hexagonal Tl3AsSeS3 in P6_3, No. 173 | r²SCAN+rVV10 | energy above hull 40 meV/atom | cohesive energy 3.08 eV/atom | density 6.09 g/cm³ | formation energy with spin-orbit coupling -0.273 eV/atom
KGeWO5 in C2/c | r²SCAN+U | quadrupole coupling size (Ge) 8.25 MHz | highest NQR line (Ge) 1.32 MHz | field gradient Vzz (W) -20.0 ×10²¹ V/m² | field gradient's asymmetry (W) 0.91
monoclinic Li3Y2NpTe6 in C2/m, No. 12 | r²SCAN+rVV10 | net moment 0.33 μB per atom
trigonal AcCoIrO6 in P312, No. 149 | r²SCAN+U | largest spin moment within a sphere 1.08 μB
tetragonal Ti3Ni4Al in P4/mmm, No. 123 | r2SCAN | volume 13.0 Å³ per atom
triclinic C16H18Cu3N2O18P4 in P-1, No. 2 | r²SCAN+rVV10 | shear modulus 14.7 GPa | Young's modulus 37.8 GPa | Poisson ratio 0.28 | density 2.36 g/cm³ | hydrostatic bulk modulus 22.0 GPa | universal anisotropy index 7.2
Ca2MgAl in P4/mmm | r2SCAN | states at the Fermi level 0.58 per eV per atom
Sc4Ni2PdAg in R-3m | r2SCAN | mean Bader basin volume (Sc) 11.2 Å³ | mean Bader basin volume (Ni) 21.7 Å³ | mean Bader basin volume (Pd) 25.3 Å³ | mean Bader basin volume (Ag) 24.9 Å³
orthorhombic Mg3MnTe4 in Pmn2_1, No. 31 | r²SCAN+rVV10 | elastic constant (C11) 57.1 GPa | elastic constant (C12) 33.1 GPa | elastic constant (C13) 28.2 GPa | elastic constant (C22) 57.1 GPa | elastic constant (C23) 28.1 GPa | elastic constant (C33) 63.7 GPa
hexagonal ZrCuZn in P-62m, No. 189 | r2SCAN | states at the Fermi level 0.70 per eV per atom
hexagonal La2ScZn3 in P6_3/mmc, No. 194 | r2SCAN | volume 23.0 Å³ per atom
tetragonal Sc5Cu2Bi in I4/mcm, No. 140 | r2SCAN | permittivity at 633 nm (ε1) -1.2 | permittivity at 633 nm (ε2) 11
CaBi2NbO8 in Cmmm | r2SCAN | interband ε2 (3 eV) 4.4 | interband ε2 (5 eV) 6.5
cubic CuHf4S8 in F-43m, No. 216 | r2SCAN | shear modulus 35.3 GPa | Young's modulus 90.6 GPa | Poisson ratio 0.29 | density 6.24 g/cm³ | hydrostatic bulk modulus 70.3 GPa | universal anisotropy index 0.24
monoclinic Ba3As2S7 in C2/c, No. 15 | r²SCAN+rVV10 | electron density of states mass 3.7 m_e | effective density of conduction states at 300 K 1.8e+20 per cm³ | distance to the next conduction band 0.00 eV | hole mass 15 m_e | hole density of states mass 11 m_e | effective density of valence states at 300 K 8.7e+20 per cm³
Ba3Ge4P6 in P21/m | r²SCAN + SOC | r2SCAN gap with the coupling 0.74 eV